r²SCAN+rVV10 gives monoclinic VSCl (space group C2/m) a formation energy of -1.45 eV per atom.
r2SCAN gives tetragonal AlNb$_{4}$O$_{10}$ (space group P4$_{2}$/mnm) a formation energy of -2.88 eV per atom.
r²SCAN+U gives Ti2RuO6 (space group P21/c) a formation energy of -2.60 eV per atom.
r2SCAN predicts that tetragonal CuMn$_{2}$Te$_{2}$ (space group P4mm) has a formation energy of -0.27 eV per atom.
r²SCAN+rVV10 predicts that triclinic AgAuCF$_{6}$ (space group P-1) has a formation energy of -1.41 eV per atom.
r2SCAN predicts that rhombohedral YFe$_{3}$ (space group R-3m) has a formation energy of 0.01 eV per atom.
r2SCAN gives Cu3ZnO4 (space group P-1) a formation energy of -0.91 eV per atom.
r2SCAN predicts that Th5Fe4OsC5H5 (space group P42/m) has a formation energy of -0.34 eV per atom.